First-principles data

DFT (PBEsol) gives a gold-on-germanium substitution in zincblende GeSi (ordered model, charge +1) (remark: rough, as its electronic state depends on the k-points; the force constants are rough) a stretching force constant between Au and Si (the 4 nearest Si) of 6.0 eV/Å².